DFT results

HISS predicts that the (100) surface of In2AsSb (P4/nmm) (11.3 Å film) has a WF of 4.4 eV.

r2SCAN meta-GGA gives the (100) face of Ba2CuN2 (I4/mmm) (6.0 Å film) a WF of 2.7 eV.

DFT-LDA gives the (100) surface of LaRhGa3 (I4mm) (8.6 Å film) a WF of 4.1 eV.

HSE06 hybrid DFT gives the (11-20) face of Ti2Ta2Ru3Cu (R3m) (8.7 Å film) a WF of 4.6 eV.